pristine Mo(110), Cl atom (bonded to 3 Mo of the surface) of the adsorbed product of the step MoCl5 → MoCl4* + Cl*, areal coverage of 0.89 per square nanometer | r²SCAN+rVV10 (remark: the product may have lower forms) | shortest adsorbate–surface Cl–Mo distance: 2.46 Å | longest adsorbate–surface Cl–Mo bond: 2.63 Å | Δz above the uppermost heavy atom of the adsorbate-free surface: 1.9 Å